Simulation summary

With LAK on r2SCAN geometries, we obtain for cubic SiC (3C, F-43m) with 6.25% of the silicon atoms replaced by aluminum (3.0×10²¹ cm⁻³) (periodic dopants in charge state q = 0, undoped lattice parameters from r2SCAN, w/o SOC) (remark: not checked against measurements) a band velocity at E_F normalised to the undoped value after correction for band folding by the dopant array of 0.93, a fraction of spectral weight remaining in the unfolded band at the Fermi surface (FS) of 79 %, an Al contribution to the band at the Fermi level of 4.4 % and a host band weight on the substitution site before doping (at the Fermi surface) of 1.8 %.
With HSE06-D3//r2SCAN+rVV10, we obtain for SiMe3F adsorbed on hydroxylated monoclinic ZrO2(-111), with 4.5 bridging OH per nm² (coverage 0.75 per nm², reacted: split into SiC3H9 (on O) and F (on Zr), 1 Si-F bond opened) (remark: not checked against measurements; other products may be lower) an adsorption energy of the reacted state relative to the gas-phase molecule (negative if exothermic) of -1.46 eV.
Calculations on substitutional P on the Ti site at the coherent C54 TiSi₂(001)/O-terminated α-quartz SiO₂(0001) interface (a single solute atom per 0.59 nm², 1:1 in-plane cell ratio, misoriented by 0.1°, SiO₂ strained -2.9%/-3.4%, shortest axis taken as a and longest as c) with GGA-PBEsol (remark: not checked against measurements; an idealized interface, with no sites tried inside the SiO2; the solute relaxes over 1 Å off that site) yield an E_seg at the most stable segregation site, relative to a substitutional site in bulk TiSi₂ (negative if bound) of -2.10 eV.
Calculations on the band of the symmetric N-C stretch of CH3 bonded to N (mixed with the rock of CH3 bonded to N; 3 modes per cell) at the reacting site after the step Ge-H* + Hf(NMe2)4 → Ge-Hf(NMe2)3* + HNMe2 on Ge(100)-(2×1):H with one H bonded to each Ge of every dimer (lateral cell size 1.3 nm²) with rev-vdW-DF2 (remark: the product may have lower forms) yield a mean length of the bonds involved in the stretch of 1.455 Å.